Calculations on Au1 Gd2 Sn4 (#115) (uniaxial [100] strain of -1.2%) with SevenNet-l3i5 (machine-learned potential) yield a strain energy of 0.328 meV atom⁻¹ and a uniaxial stress (+ tensile, − compressive) of -0.324 GPa.
Calculations on ordered Hf$_{0.75}$Zr$_{0.25}$O$_{2}$ (#115) ((001) biaxial strain, ε = +2.4%) with PET-OMAD-S (machine-learned potential) yield a strain energy of 21.19 meV atom⁻¹ and a ⟨σ$_{∥}$⟩ (tension positive) of 12.60 GPa.
Calculations on ordered CrSe$_{0.5}$Te$_{0.5}$ (#99) with rev-vdW-DF2 yield a density of states within about 0.2 eV of the Fermi energy of 0.772 states/eV per atom, an average Fermi velocity of 2.224 10⁵ m/s, a spin polarisation near the Fermi level of 47.10 % and a highest spin moment of any atom of 0.346 μ_B.
With LAK, we obtain for lanthanum yttriate (#156) (uniaxial [1$\bar{1}$00] strain of +1.2%) a calculated direct band gap of 4.966 eV.
Calculations on Al3 Ru2 Ti3 (#25) with GGA-PBEsol (remark: doubtful: it includes the strain energy of another functional's geometry) yield a formation energy of -0.5 eV atom⁻¹.
With r²SCAN+rVV10, we obtain for 6H-cadmium diiodide (#156) a G$_{VRH}$ of 9.38 GPa, an E$_{VRH}$ of 24.10 GPa and a ΔE relative to R$\bar{3}$m of 0.07 meV atom⁻¹. As measured, CdI2 (CdI2 type, P-3m1) has a shear modulus of 8.51 GPa (298 K, Hill average from single-crystal constants, Brillouin scattering).
Calculations on Ge1 Hf1 O6 Si1 (#3) with GGA-PBE yield an atomic volume of 18 A^3/atom.
Calculations on cubic tricesium antimonide ((110) biaxial strain, ε = +1.6%) with PET-OMAD-S (machine-learned potential) yield an atomic volume of 47 A^3/atom.
Calculations on Ni1 Pd1 Si1 (#38) with GGA-PBE (remark: doubtful: it includes the strain energy of another functional's geometry) yield a formation energy of -0.6 eV atom⁻¹.
With revTPSS, we obtain for Nb2MoVS8 (Pm) a density of states within about 0.4 eV of the Fermi energy of 0.643 states/eV per atom.
With HSE06@PBE, we obtain for willemite-II trisilicon tetranitride ((001) biaxial strain, ε = +3%) a calculated direct band gap of 5.504 eV. In the lab, unstrained Si3N4 (γ, spinel, Fd-3m) shows a band gap of 5.05 eV.
With PBE+U, we obtain for K2TaNbO6 (R3m) a calculated energy band gap of 2.1 eV. In experiments on KTa0.5Nb0.5O3 (alloy), the band gap is 3.6 eV.
Calculations on Mg3 S2 Se1 (#146) with r²SCAN yield an atomic volume of 24 A^3/atom.
With r²SCAN, we obtain for MgNi5O8 (F-43m) a highest spin moment of any atom of 1.750 μ_B.
With HSE, we obtain for a free-standing 2D crystal of ordered GeS$_{0.5}$Se$_{0.5}$ (uniaxial ε = +4% along the shortest lattice translation) an electron affinity χ of 3.4 eV.
Calculations on HgCoAs2O7 (C2/c) with r²SCAN yield a calculated gap between occupied and unoccupied bands at the sampled k-points (may overestimate the band gap, reported as 0 below 0.1 eV) of 1.10 eV.
With DFT-LDA, we obtain for Mo1 S1 Se7 W3 (#156) an electron effective mass m* of 0.46 mₑ.
Calculations on Cr1 F8 Rb2 V1 (#13) with PBE+U yield a magnetization M of 0.4 μ_B/atom.
Calculations on ordered Si$_{0.5}$Ge$_{2.5}$N$_{4}$ (#6) ((001) biaxial strain, ε = -1.2%) with CHGNet 0.3.0 (machine-learned potential) yield a strain energy of 2.345 meV atom⁻¹ and a ⟨σ$_{∥}$⟩ (tension positive) of -2.575 GPa.
With PBE+D3, we obtain for a free-standing 2D crystal of Bi1 Sb1 Te3 (in-plane ε$_{xx}$ = ε$_{yy}$ = +3%) (remark: without LO-TO splitting) a highest phonon wavenumber at q = 0 (without LO–TO splitting) of 154 cm^-1.
Calculations on F2 H1 P1 (#19) (P = 1.5 GPa) with HSE06@PBE yield a calculated direct band gap of 3.896 eV.
Calculations on C1 O8 Si2 Sn1 (#5) (P = 4 GPa) with GGA-PBE yield an atomic volume of 12 A^3/atom.
Calculations on thortveitite-type dicalcium diarsenate with CHGNet 0.3.0 (machine-learned potential) yield an atomic volume of 15 A^3/atom.
Calculations on HfGeO4 (P2/c) with GGA-PBE yield a calculated direct band gap of 3.601 eV.